ordered LiGa$_{0.5}$Al$_{0.5}$O$_{2}$ in C2/m
functional: GGA-PBE
remark: doubtful
direction-averaged hole mass m$_{h}$ (harmonic mean): 1.196 mₑ

MoGeSi in I4mm, +2.4% biaxial strain in the (110) plane
functional: r2SCAN+rVV10
density of states N(E) averaged over approximately E$_{F}$ ± 0.2 eV: 0.111 states/eV per atom

W$_{2}$HfN$_{3}$ in P-3m1
functional: GGA-PBEsol
volume per atom: 10 A^3/atom

ordered NaTa$_{0.5}$Nb$_{0.5}$O$_{3}$ in R3, (0001) plane strained biaxially by +1%
functional: r²SCAN
calculated minimum direct energy gap: 2.997 eV

Ta$_{2}$Mg$_{4}$Se$_{9}$ in P-3c1
functional: MACE-MPA-0 (machine-learned potential)
elastic modulus C$_{44}$: 9.94 GPa
Hill-averaged Poisson ratio: 0.361
polycrystalline longitudinal sound velocity: 3.599 km/s
v$_{t}$ (polycrystal): 1.678 km/s
θ$_{D}$ from the mean sound velocity: 195.7 K

MoHfN$_{2}$ in P-3m1, (0001) plane strained biaxially by -1.5%
functional: PET-OMat-S (machine-learned potential)
volume per atom: 11 A^3/atom

Co$_{4}$NbTi in Pmma
functional: GGA-PBEsol
E$_{f}$: -0.3 eV per atom

SbBiO4 in Cmcm, on the lattice of ReBiO4
functional: GGA-PBEsol
calculated bandgap: 1.5 eV

MoWN$_{3}$F$_{3}$ in Cm, (100) plane strained biaxially by +1.2%
functional: PET-OMat-S (machine-learned potential)
total energy per atom referenced to zero strain: 3.283 meV/atom
avg. in-plane stress (+ = tension): 2.549 GPa

Na$_{2}$SO in P31m, (0001) plane strained biaxially by -2%
functional: GGA-PBE
out-of-plane strain ε$_{⊥}$ for the (0001) orientation: 1.029 %

ordered LiTa$_{0.5}$Nb$_{0.5}$O$_{3}$ in R3
functional: GGA-PBEsol
remark: doubtful: it includes the strain energy of another functional's geometry
E$_{f}$: -2.7 eV per atom

Sn$_{2}$HfSiO$_{8}$ in Cmm2, -2.25% strain applied along the [010] axis
functional: LDA
electron effective mass m*: 0.32 mₑ

ordered LiCl$_{0.5}$Br$_{0.5}$ in R-3m
functional: r2SCAN+SOC
calculated bandgap: 6.0 eV

Pb$_{3}$Eu in P4/mmm, [110], [001] shear strain component = +1.8%
functional: GGA-PBEsol
mean NN distance: 3.402 Å
shortest bond length from Eu to its first coordination sphere: 3.402 Å
longest Eu–neighbour distance in the first coordination sphere: 3.446 Å

AlGaInSb$_{3}$ in Imm2
functional: LDA
E$_{f}$: -0.1 eV per atom

MoTi$_{3}$N$_{2}$ in Imm2
functional: GGA-PBEsol
calculated bandgap: 0.0 eV